Simulation summary

compound	case	method	remark	desorption energy of the etch product [eV]
amorphous Al2O3 at zero adsorbate coverage	reaction Al(hfac)3* + 3 H* (on O) → Al vacancy holding 3 H + Al(hfac)3(g) at a top Al atom (originally bonded to 3 O), simulation cell with a 1.11 nm² cross-section parallel to the surface	HSE06-D3(BJ)//r2SCAN+rVV10	not checked against measurements; a state may be metastable; crowded by its periodic images; one patch of a glass that a learned potential made	1.94